## ScFeGe (P4/nmm), iron-site platinum, 1 in every 8 substituted
HSE12 results
density of states within about 0.4 eV of the Fermi energy: 0.272 states/eV per atom
spin polarisation near the Fermi level: -39.68 %
cell spin magnetic moment: 20.39 Bohr magnetons
max. atomic spin moment m_s: 3.116 Bohr magnetons

## NbPtAu (Cmcm), (001) facet, 4.6-Å-thick slab
SevenNet-l3i5 (machine-learned potential) results
γ_surf: 1.22 J m⁻²

## TiNiAl2, thin film exposing the (001) face, thickness ≈ 12 Å, indices referred to the ordered cell
DFT (LDA) results
workfunction: 4.06 eV

## Ti8Nb (I4/mmm)
vdW-DF2 results
density of states within about 0.2 eV of the Fermi energy: 1.708 states/eV per atom